Simulation summary

Within r²SCAN, an O atom (bonded to 1 In and 2 Ga; 1.90 Å from the defect) at an O vacancy holding one H (charge +1; as H on metal; the missing O was bonded to 2 In and 1 Ga; nearest metals Ga at 1.5 Å, In at 2.2 Å, In at 2.7 Å, Ga at 3.5 Å and Ga at 3.6 Å) in a-InGaZnO₄ obtained at a quenching rate of 270 K ps⁻¹ (remark: such values missed their lab check; a learned potential made the glass) is found to have a quadrupole coupling C_Q of ¹⁷O of 5.37 MHz and a field-gradient asymmetry η of 0.70.